Simulation summary

HfZrInAl (space group P4mm, No. 99) was studied in r²SCAN, where its near-Fermi-level density of states (DOS, window half-width ≈ 0.2 eV) equals 0.665 states/eV per atom and its ⟨vF⟩ equals 4.222 10⁵ m/s.